Calculated properties

CoReTb in Cmcm, orthorhombic, (110)-oriented surface by r²SCAN → surface energy per unit area 1.6 J/m2
AgRbH3 in I4/mmm, tetragonal, (101)-oriented surface by r2SCAN+rVV10 → surface energy per unit area 0.4 J/m2